Simulation summary

formula, space group, case, functional, remark, result
C₂H₉N₅S₇, P1̄, -, r²SCAN, doubtful: it includes the strain energy of another functional's geometry, formation energy 0.12 eV atom⁻¹
Mg₄GeTeSe₄, I4/m, -, N12, -, effective mass of electrons 0.35 mₑ
Ba₂PrRuO₆, P4/mmm, "P4/mmm ordering, 67% unlike pairs", mBEEF, doubtful: it includes the strain energy of another functional's geometry, energy difference ΔE with respect to the Fm3̄m ordered configuration 46.06 meV/atom
Pb₄GeS₅, I4, "biaxial ε_∥ = -0.8%, (001) plane", r²SCAN, -, volume per atom 25.3 Å^3/atom